Calculated properties

In3As2Sb (P1)
functional: PET-OMat-S+D3(BJ) (machine-learned potential)
ΔEf: -0.11 eV atom⁻¹

bcc In
functional: GGA-PBE
N(E) within ~0.2 eV of EF: 0.486 states/eV per atom
average Fermi velocity: 14.19 10⁵ m/s
elastic constant C11: 33.24 GPa
elastic constant C12: 33.90 GPa
elastic constant C44: 8.57 GPa

SrHF (F-43m), +1.5% biaxial strain in the (001) plane
functional: GW (G0W0 from PBE)
computed lowest direct bandgap: 7.589 eV

ordered Zr0.125Ti0.875Si (Amm2), -1.6% (100) biaxial strain
functional: GGA-PBEsol
N(E) within ~0.4 eV of EF: 0.587 states/eV per atom
strain energy: 4.779 meV/atom
average in-plane stress (tensile positive): -3.236 GPa

AsPS3 (C2/m)
functional: optB88-vdW
remark: without LO-TO splitting
highest phonon wavenumber at q = 0 (without LO–TO splitting): 431 cm-1

WTiGe2 (Pmm2)
functional: GGA-PBEsol
wavenumber of the lowest-lying optical phonon at the Brillouin zone centre (negative if imaginary): 125.3 cm-1

Ti3Co2Ge2Si (Cmcm)
functional: GGA-PBE
unit cell dimension a: 3.832 Å
b: 9.435 Å
c-axis length: 12.68 Å

cuprite Cu2O, uniaxially strained by +1.5% along [001], zero transverse strain
functional: MACE-MPA-0+D3(BJ) (machine-learned potential)
strain energy: 1.285 meV/atom
σ_uniaxial (tensile > 0): 2.103 GPa